Si₂H₆ on a (2×2)-O overlayer at hcp hollows on Ru(0001), θ_O = 1/4 ML, coverage 0.99 per nm², reacted: split into 2 × SiH2 (on O and Ru) and 2 × H (on Ru), 2 Si-H and 1 Si-Si bonds opened by rev-vdW-DF2 (remark: not checked against measurements) => energy change on reactive adsorption of the gas-phase molecule (negative if exothermic) -5.36 eV
NiCp2 adsorbed on α-cristobalite SiO2(101) with 2.4 OSiMe3 and 2.4 OH per nm², coverage 0.61 per nm², reacted: NiC11H13 (with CH3 from the surface, on Si), 2 Ni-C bonds opened by HSE06-D3//r2SCAN+rVV10 (remark: not checked against measurements; one of several forms of this termination; other products may be lower) => energy change on reactive adsorption of the gas-phase molecule (negative if exothermic) -0.26 eV
Al(CH3)3 on Cl-capped Si(111) (one Cl per top Si), coverage 0.87 per nm², reacted: split into AlC2H6Cl (with Cl from the surface, unbound) and CH3 (on Si), 1 Al-C bond opened by rev-vdW-DF2//r2SCAN+rVV10 (remark: not checked against measurements; counts from the monomer, though the vapour can be largely dimers; other products may be lower) => energy change on reactive adsorption of the gas-phase molecule (negative if exothermic) -1.38 eV
TiCl4 adsorbed on bare anatase TiO2(001), coverage 0.78 per nm², reacted: split into TiCl2 (on O) and 2 × Cl (on Ti), 2 Ti-Cl bonds opened by rev-vdW-DF2//r2SCAN+rVV10 (remark: not checked against measurements; the real surface's reconstruction is left out; other products may be lower) => energy change on reactive adsorption of the gas-phase molecule (negative if exothermic) -3.45 eV
B₂H₆(ads) on clean W(110), coverage 0.88 per nm², reacted: split into BH3 (on W), BH2 (on W) and H (on W), 3 B-H bonds opened by rev-vdW-DF2 (remark: the same calculation in r2SCAN+rVV10 missed its lab check; other products may be lower) => energy change on reactive adsorption of the gas-phase molecule (negative if exothermic) -3.54 eV
O₂ adsorbate on a clean RuAl(110) substrate, coverage 1.00 per nm², reacted: split into 2 × O (on Al and Ru), 1 O-O bond opened by vdW-DF2 (remark: the same calculation in r2SCAN+rVV10 missed its lab check; other products may be lower) => energy change on reactive adsorption of the gas-phase molecule (negative if exothermic) -6.49 eV
PCl₃(ads) on clean Ir(111), coverage 0.98 per nm², reacted: split into PCl (on Ir) and 2 × Cl (on Ir), 2 P-Cl bonds opened by rev-vdW-DF2 (remark: the same calculation in r2SCAN+rVV10 missed its lab check; other products may be lower) => energy change on reactive adsorption of the gas-phase molecule (negative if exothermic) -3.67 eV
B₂H₆ on an a-Al₂O₃ surface with an OH density of 7.2 nm⁻², coverage 0.90 per nm², reacted: 1 of its B on 1 O, rearranged, and in the adsorbate 1 B-H bond opened by HSE06-D3//r2SCAN+rVV10 (remark: not checked against measurements; one small patch, and a learned potential made the glass; the surface is metastable, as it has a lower form; other products may be lower) => energy change on reactive adsorption of the gas-phase molecule (negative if exothermic) -0.98 eV
SiMe3Cl adsorbed on Ge(100)-(2×1), with one OH and one H on each dimer, and every OH on the same side of the row, coverage 0.78 per nm², reacted: split into SiC3H9 (on O) and Cl (unbound), 1 Si-Cl bond opened by HSE06-D3//r2SCAN+rVV10 (remark: not checked against measurements; other products may be lower) => energy change on reactive adsorption of the gas-phase molecule (negative if exothermic) -0.99 eV
SiH₂I₂ on fluorinated wurtzite ZnO(101̄0), surface F density 11.9 × 10¹⁴ cm⁻², coverage 0.75 per nm², reacted: split into SiH2FI (with F from the surface, unbound) and I (on Zn), 1 I-Si bond opened by r2SCAN+rVV10 (remark: not checked against measurements; the surface is metastable, as it has a lower form; other products may be lower) => energy change on reactive adsorption of the gas-phase molecule (negative if exothermic) -2.00 eV
TiCl₄ on the pristine bixbyite In₂O₃ (111) surface, coverage 0.56 per nm², reacted: split into TiCl3 (on In and O) and Cl (on In), 1 Ti-Cl bond opened by rev-vdW-DF2//r2SCAN+rVV10 (remark: not checked against measurements; other products may be lower) => energy change on reactive adsorption of the gas-phase molecule (negative if exothermic) -2.55 eV
HfI₄ on O-terminated TiN(111), with a full O layer occupying the next N layer's sites, coverage 1.08 per nm², reacted: split into HfI3 (on O and Ti) and I (on Ti), 1 Hf-I bond opened by vdW-DF2 (remark: not checked against measurements; an idealized termination; other products may be lower) => energy change on reactive adsorption of the gas-phase molecule (negative if exothermic) -1.79 eV